monoclinic HfO$_{2}$ (P2$_{1}$/c), sulfur-calcium pair (S$_{O}$–Ca$_{Hf}$), charge +1, spin 1/2, on the O site with 3 Hf at a mean 2.08 Å, about C1 symmetry, nucleus: Hf with 6 O at 2.02 to 2.20 Å and 1 S at 2.50 Å, 2.5 Å from the atom with the most spin by DD-PBE0 on HSE06 geometries (remark: this charge is never the stable one) -> net spin on the atom (in its Voronoi cell) -0.001 electrons